Simulation summary

Calculations on the Ca_Sr defect in SrRuO3 [Imma, #74] (1 in every 6 substituted) with PBEsol yield a density of states within about 0.4 eV of the Fermi level of 0.540 states/eV per atom, a spin polarisation near the Fermi level of -21.17 %, a net spin moment of the cell of 10.48 μB and a largest spin moment on one atom of 0.941 μB.
With PBE+D3(BJ), we obtain for the V_Ge^{0} defect (site 1 of 2) in a sheet of GeAsSe (24-site supercell) an ionization energy of 5.0 eV.
With PBE0@PBE, we obtain for an ultrathin sheet of HfZrS2Se2 [P2/m, #10] (1 layer thick) an electron affinity of 4.5 eV.
Calculations on the In_Si defect in Zr3Cu4Si2 [P31m, #157] (1 in every 6 substituted) with LDA (remark: doubtful: it includes the strain energy of another functional's geometry) yield a substitution energy of 1.9 eV.
With r2SCAN, we obtain for the Lu_Th defect in ThPt2 [Fd-3m, #227] (1 in every 8 substituted) a density of states within about 0.4 eV of the Fermi level of 0.614 states/eV per atom.
With PBEsol, we obtain for a neutral In vacancy in a sheet of InGaS2 (36-atom cell) (remark: doubtful) an ionization energy of 6.3 eV.
With PBEsol+D3, we obtain for a (110)-oriented surface of orthorhombic tridymite (SiO2) [C2221, #20] (thickness t = 4.4 Å) an ionization energy of 8.1 eV. Measurements on SiO2 (amorphous) find an ionisation energy of 9.4 eV.
Calculations on the Zn_Ga defect (site 2 of 2) in MnGa2S4 [I-4, #82] (10% Zn substitution) with PBE yield a net spin moment of the cell of 24 μB and a largest spin moment on one atom of 4.083 μB.
Calculations on KAgCu6O4 [R-3m, #166] with PW91 (remark: doubtful: it includes the strain energy of another functional's geometry) yield an energy of mixing from AgCu3O2 and KCu3O2 in the R-3m structure of 23.53 meV/atom.
Calculations on Nb4C3N [P-6m2] with r2SCAN yield a lattice constant a of 6.061 Å and a lattice constant c of 2.862 Å.
Calculations on the V_Sb^{0} defect (5-fold site) in CuZr2Sb3 [P-4m2, #115] (24-site supercell) with PBE yield a density of states within about 0.4 eV of the Fermi level of 0.637 states/eV per atom.
Calculations on Ca4As2Se [P-6m2, #187] with PBEsol yield a bulk modulus of 40 GPa.
With HSE03, we obtain for In2Ga5P7 [Imm2, #44] a calculated widest gap near the Fermi level of 1.837 eV and a calculated gap between filled and empty levels of 1.837 eV.
With MACE-MPA-0 (machine-learned potential), we obtain for SnGeSi6O16 [C2, #5] a highest zone-centre vibration of the computed cell of 1187 cm⁻¹.
With PET-OMAD-S (machine-learned potential), we obtain for the Bi_Si defect (next to 4 Si) in SnSi7 [P-43m, #215] (1 in every 28 substituted) a substitution energy of 1.2 eV.
With PBE, we obtain for the O_i^{0} defect in rutile IrO2 (24-atom supercell, O-rich conditions) (remark: doubtful: it includes the strain energy of another functional's geometry) a defect formation energy of 3.7 eV.
With PBEsol, we obtain for Pb3S2Se [P-3m1] a shear modulus (Hill average) of 32.13 GPa, a Young's modulus (Hill average) of 81.40 GPa, an elastic constant C11 of 99.06 GPa, an elastic constant C12 of 30.35 GPa, an elastic constant C13 of 45.31 GPa and an elastic constant C33 of 83.30 GPa.
With PBE, we obtain for the B_N defect (site 7 of 8) in Ta3Nb3V2N8 [P3m1, #156] (12.5% B substitution) a density of states within about 0.4 eV of the Fermi level of 0.270 states/eV per atom.
Calculations on the Sb_Te defect in MgZn3S3Te [P3m1, #156] (1 in every 4 substituted) with LDA (remark: doubtful: it includes the strain energy of another functional's geometry) yield a substitution energy of 1.0 eV.
Calculations on a monoclinic CoGe(100) slab [C2/m, #12] (thickness t = 17.1 Å) with PBEsol yield a work function of 4.6 eV.
With LDA, we obtain for TaWS4 [P-6m2, #187] a density of states within about 0.4 eV of the Fermi level of 0.333 states/eV per atom.
Calculations on a NiHI(11-20) slab [P63/mmc, #194] (thickness t = 4.4 Å) with PBE yield a distance between the film's outermost nuclei of 3.107 Å and a shortest distance between two atoms of 1.678 Å.
With PBEsol, we obtain for the Fe_Co defect (site 1 of 4) in CoPd [P3m1, #156] (6.25% Fe substitution) a density of states within about 0.4 eV of the Fermi level of 1.019 states/eV per atom, a spin polarisation near the Fermi level of -61.34 %, a net spin moment of the cell of 34.78 μB and a largest spin moment on one atom of 2.927 μB.
With LDA, we obtain for a FePt2Ni(110) slab [P4/mmm, #123] (thickness t = 5.8 Å) (remark: doubtful: it includes the strain energy of another functional's geometry) a surface energy of 2.9 J/m2.
With MACE-MPA-0 (machine-learned potential), we obtain for the V_Mg^{0} defect in MgZn3S4 [P3m1, #156] (32-atom cell, μi = μi(pure element)) a defect formation energy of 5.0 eV.
Calculations on a TiPtSi2(100) slab [Pmn21, #31] (thickness t = 7.1 Å) with PBE yield a work function of 3.8 eV.
Calculations on the N_O defect in NbO [Pm-3m, #221] (1 in every 12 substituted) with PBE yield a density of states within about 0.4 eV of the Fermi level of 0.356 states/eV per atom.
Calculations on an ultrathin sheet of ZrSSe with PBE yield an ionization energy of 5.8 eV.
Calculations on the (100) surface of HgMg4Te5 [I-4] (15.3 Å film) with r2SCAN yield a surface energy of 0.6 J/m2.
With PBE, we obtain for a B2NP(11-20) slab [R3m, #160] (thickness t = 5.8 Å) an ionization energy of 5.4 eV.
With r2SCAN, we obtain for Ga4Al2Sb2PN3 [Pm, #6] (remark: doubtful: it includes the strain energy of another functional's geometry) an energy of mixing from Ga4Al2P3N3 and Ga4Al2Sb3N3 in the Pm structure of 112.4 meV/atom.
Calculations on a (10-10) thin film of ZnO (~8 Å thick) with AM05 yield an electron affinity of 4.7 eV.